First-principles data

At the LDA level, CaAg2SiSe2S2 (C2) shows an energy relative to the composition-weighted average of CaAg2SiSe4 and CaAg2SiS4 in their I222 forms of 5.862 meV atom⁻¹.